DFT results

* SrFeCmRuO<sub>6</sub> [Pc, No. 7]: r²SCAN+U E<sub>f</sub> -2.4 eV per atom
* Ca<sub>2</sub>AgGa<sub>6</sub>Sn [P-4m2, No. 115]: r2SCAN E<sub>f</sub> -0.4 eV per atom
* Hf<sub>6</sub>MnSi<sub>2</sub> [P-62m, No. 189]: r2SCAN E<sub>f</sub> -0.4 eV per atom
* AgCu<sub>3</sub>F<sub>9</sub> [P2<sub>1</sub>/m, No. 11]: r2SCAN E<sub>f</sub> -1.7 eV per atom